Compound, Case, Theory, Remark, Result
the gas-phase ligand exchange BBr3 + SiH3N(CH3)2 → BBr2N(CH3)2 + SiH3Br, -, ωB97X-D3(BJ), -, "entropy of activation at 298 K with respect to the free reactants (singlet channel, 1 bar standard state) -198.3 J/(mol K); ZPVE term in the enthalpy barrier for the singlet channel with respect to infinitely separated reactants 9.9 kJ/mol"
gaseous WH2F4, name: tetrafluorodihydridotungsten, B2GP-PLYP-D3(BJ)//ωB97X-D3(BJ), not checked against measurements, vertical IE 11.86 eV; adiabatic ionization energy (rearranged cation) 8.74 eV; VEA 1.98 eV; EA_ad 2.53 eV; anion vertical detachment energy 3.06 eV